- 3C-silicon carbide, substitutional Hf on the C site (Hf_C), neutral charge state, relaxed off-site Hf, interstitial-vacancy-like configuration: r2SCAN + T-matrix and Boltzmann transport (remark: this method missed its lab check; may not be converged in the phonon mesh) concentration of defects at which the phonon thermal conductivity at 300 K falls by 10% 1.4e+18 cm^-3, concentration of defects at which the phonon thermal conductivity at 300 K falls by 50% 2.2e+19 cm^-3
- rutile tin dioxide, substitutional Ni on the Sn site (Ni_Sn), neutral charge state, isotropic average: HSE06 (partly with r2SCAN force constants) + T-matrix and Boltzmann transport (remark: the same calculation in r2SCAN missed its lab check) concentration of defects at which the phonon thermal conductivity at 300 K falls by 10% 5.3e+19 cm^-3, concentration of defects at which the phonon thermal conductivity at 300 K falls by 50% 8.6e+20 cm^-3
- zinc-blende gallium arsenide, substitutional Sb on the As site (Sb_As), charge-neutral: PBEsol (partly with r2SCAN force constants) + T-matrix and Boltzmann transport (remark: the same calculation in r2SCAN missed its lab check) concentration of defects at which the phonon thermal conductivity at 300 K falls by 10% 3.9e+19 cm^-3, concentration of defects at which the phonon thermal conductivity at 300 K falls by 50% 8.7e+20 cm^-3
- wurtzite AlN (P63mc), As on N's site, charge +1, 1 unpaired electron, no free-carrier scattering, averaged over directions: PBEsol (partly with r2SCAN force constants) + T-matrix and Boltzmann transport (remark: the same calculation in r2SCAN missed its lab check on dopants that give free carriers; the defect's scattering is probably a little low; leaves out scattering by the defect's spin or reorientation; from a small supercell, whose images affect the defect strongly; sensitive to a small gap between the defect's levels) concentration of defects at which the phonon thermal conductivity at 300 K falls by 10% 1.2e+18 cm^-3, concentration of defects at which the phonon thermal conductivity at 300 K falls by 50% 2.3e+19 cm^-3
- diamond cubic silicon, substitutional Al impurity (Al_Si), q = -1, without phonon-carrier scattering: HSE06 (partly with r2SCAN force constants) + T-matrix and Boltzmann transport (remark: the same calculation in r2SCAN missed its lab check on dopants that give free carriers) concentration of defects at which the phonon thermal conductivity at 300 K falls by 10% 4.4e+19 cm^-3, concentration of defects at which the phonon thermal conductivity at 300 K falls by 50% 1e+21 cm^-3
- cubic diamond (carbon), substitutional K impurity (K_C), net charge: +1, unpaired electrons: 2, free-carrier scattering omitted: HSE06 (partly with r2SCAN force constants) + T-matrix and Boltzmann transport (remark: the same calculation in r2SCAN missed its lab check on dopants that give free carriers; leaves out scattering by the defect's spin or reorientation; from a small supercell, whose images affect the defect strongly; rough, as it relaxed to another structure than r2SCAN's; that move may be an artifact of one k-point) concentration of defects at which the phonon thermal conductivity at 300 K falls by 10% 1.4e+18 cm^-3, concentration of defects at which the phonon thermal conductivity at 300 K falls by 50% 2e+19 cm^-3
- cubic aluminum phosphide, substitutional Mg on the Al site (Mg_Al), q = -1, without phonon-carrier scattering: PBEsol (partly with r2SCAN force constants) + T-matrix and Boltzmann transport (remark: the same calculation in r2SCAN missed its lab check on dopants that give free carriers; the defect's scattering is probably a little low) concentration of defects at which the phonon thermal conductivity at 300 K falls by 10% 2.6e+19 cm^-3, concentration of defects at which the phonon thermal conductivity at 300 K falls by 50% 4.6e+20 cm^-3
- zinc-blende AlAs (F-43m), Fe on Al's site, neutral, 5 unpaired electrons: HSE06 (partly with r2SCAN force constants) + T-matrix and Boltzmann transport (remark: the same calculation in r2SCAN missed its lab check; leaves out scattering by the defect's spin or reorientation) concentration of defects at which the phonon thermal conductivity at 300 K falls by 10% 8.1e+18 cm^-3, concentration of defects at which the phonon thermal conductivity at 300 K falls by 50% 1.1e+20 cm^-3